Computed values

Within r2SCAN+rVV10, a P atom (bonded to 5 F, and to O of the surface) of intact adsorbed PF5 on hydroxylated α-Al2O3(0001), with 15.3 bridging OH per nm² (coverage 0.73 per nm²) (remark: at best metastable, as a reacted form is lower; a bond of the surface opens) is found to have a minimum P–F bond length of 1.58 Å, a longest P–F bond length of 1.63 Å, an adsorbate–surface P–O bond length of 1.78 Å and a height relative to the topmost heavy atom of the surface before adsorption of 2.3 Å.